Simulation summary

When a full inhibitor layer of ethanethiol (bound by EtSH + NH2* → C2H5S* + NH3) on a-Si<sub>3</sub>N<sub>4</sub> with 4.3 NH<sub>2</sub>/nm² and 4.3 NH/nm² (1.16 nm² supercell, coverage of 3.4 molecules/nm²) is calculated with r²SCAN+rVV10 (remark: one patch of a glass that a learned potential made; the slab has a lower form; this layer may not form), the mean length of the S-Si bonds to the surface is 2.16 Å, the mean Bader charge of a molecule's largest adsorbed fragment is -0.71 e and the change in the cell's dipole moment from the uninhibited surface (positive if its positive end points outward) is -0.40 e Å. We ran r²SCAN+rVV10 on a full inhibitor layer of butanethiol (bound by BuSH + Cl* → C4H9S* + HCl) on Si(100)-2×1:Cl, with a single Cl on every dimer atom (1.18 nm² supercell, coverage of 6.8 molecules/nm²) (remark: the full layer is unfavourable at 200 °C and 100 Pa; this layer may not form) and found that its mean length of the S-Si bonds to the surface is 2.14 Å, its mean Bader charge of a molecule's largest adsorbed fragment is -0.68 e and its change in the cell's dipole moment from the uninhibited surface (positive if its positive end points outward) is 1.44 e Å. We ran r²SCAN+rVV10 on a full inhibitor layer of butanethiol (bound by BuSH + NH2* → C4H9S* + NH3) on NH<sub>2</sub>-terminated α-cristobalite SiO<sub>2</sub>(101) (4.9 NH<sub>2</sub>/nm²) (1.63 nm² supercell, coverage of 4.9 molecules/nm²) (remark: the slab has a lower form; this layer may not form) and found that its mean length of the S-Si bonds to the surface is 2.11 Å, its mean Bader charge of a molecule's largest adsorbed fragment is -0.71 e and its change in the cell's dipole moment from the uninhibited surface (positive if its positive end points outward) is -0.78 e Å.